Calculated properties

Compound; System; Method; Remark; E_B(Zn 2p) − ⟨E_B(Zn 2p, defect-free film)⟩ [eV]
amorphous InGaZnO4; "Zn atom (neighbours O at 1.90, 1.96, 2.02 and 2.14 Å; nearest metal In at 2.82 Å; 1.96 Å from the defect) at an O vacancy (charge +2; the missing O was bonded to 1 In and 3 Zn; nearest metals Zn at 2.0 Å, In at 2.2 Å, Zn at 2.4 Å, Zn at 2.7 Å and Zn at 3.3 Å)"; HSE06 ΔSCF on r2SCAN geometries; "not checked against measurements; a learned potential made the glass; includes a lasting rearrangement of the glass; without the cell's charged background, about 0.2 eV higher per unit of positive charge"; 0.41